DFT results

Compound & Space group & Method & Result \\
\hline
LaAuH (lanthanum gold hydride) & No. 129 & r²SCAN & field gradient Vzz (La) 0.66 ×10²¹ V/m²; field gradient's asymmetry (La) 0.00; quadrupole coupling size (La) 3.30 MHz; highest NQR line (La) 0.708 MHz; field gradient Vzz (H) 0.01 ×10²¹ V/m² \\
Y2NiCu3Ge4 (yttrium nickel copper germanide) & No. 115 & r²SCAN & field gradient Vzz (Y) 2.34 ×10²¹ V/m²; field gradient's asymmetry (Y) 0.22; field gradient Vzz (Ni) -0.19 ×10²¹ V/m²; field gradient's asymmetry (Ni) 0.00; quadrupole coupling size (Ni) 0.757 MHz; highest NQR line (Ni) 0.378 MHz \\